First-principles data

freestanding HfO₂ membrane with (001) faces and 6 cation layers, derived from the polar oIII polymorph (Pca2_1), polar axis c, in-plane lattice relaxed, with areas as cut, with 1 × (OH⁻ added on the positive face and H⁺ added on the negative face) per 26 Å² cell / r2SCAN+rVV10 (remark: not checked against measurements; sensitive to the arrangement of H) / E_vac at the face with positive polarisation charge referenced to E_vac at the face with negative polarisation charge: 0.11 eV
a free-standing (111) film of 5 cation layers cut from polar orthorhombic (Pca21) Hf0.5Zr0.5O2, polar axis c, Hf and Zr in alternate planes, 1×2 cell, with 1 × (OH⁻ added on the positive face and H⁺ added on the negative face) per 91 Å² cell / PBEsol on r2SCAN+rVV10 geometries (remark: not checked against measurements; sensitive to the arrangement of H) / E_vac at the face with positive polarisation charge referenced to E_vac at the face with negative polarisation charge: -0.64 eV
freestanding ZrO₂ membrane with (011) faces and 8 cation layers, derived from the polar oIII polymorph (Pca2_1), polar axis along c, 2 H₂O adsorbed on each surface per 38 Å² cell / LDA on r2SCAN+rVV10 geometries (remark: not checked against measurements; it may have no barrier to the lower form; sensitive to the arrangement of H; only metastable) / E_vac at the face with positive polarisation charge referenced to E_vac at the face with negative polarisation charge: -1.92 eV
a free-standing (0001) film of 6 cation layers cut from wurtzite (P63mc) AlN, 2×2 cell, with 2 × (OH⁻ added on the positive face and H⁺ added on the negative face) per 33 Å² cell / LDA on r2SCAN+rVV10 geometries (remark: not checked against measurements; unsure, as the film's gap is nearly or fully closed in r2SCAN+rVV10; sensitive to the arrangement of H) / E_vac at the face with positive polarisation charge referenced to E_vac at the face with negative polarisation charge: -2.67 eV
free-standing wurtzite (P6_3mc) ZnO(0001) slab with 6 cation layers, 2×2 supercell, 2 Cl⁻ adsorbed on the positive surface and as many H⁺ on the negative surface per 36 Å² cell / PBEsol on r2SCAN+rVV10 geometries (remark: not checked against measurements; sensitive to the arrangement of H) / E_vac at the face with positive polarisation charge referenced to E_vac at the face with negative polarisation charge: 2.35 eV